DFT results

With PBE, we obtain for SrPbHfTiO6 in I-4, no. 82 (remark: doubtful: the cell and its end members may not have kept one structure) a mixing enthalpy with respect to I4/m Sr2HfTiO6 and I4/m Pb2HfTiO6 of -0.965 meV/atom.